Simulation summary

AgAu2Cu3In8 (space group P1, #1) by HSE06 (remark: doubtful: it includes the strain energy of another functional's geometry) → energy of mixing from AuAg2In4 and AuCu2In4 in the C2/m structure 6.495 meV/atom
AuCuAgIn4 (space group P1) by LDA (remark: doubtful: it includes the strain energy of another functional's geometry) → energy of mixing from AuAg2In4 and AuCu2In4 in the C2/m structure 12.75 meV/atom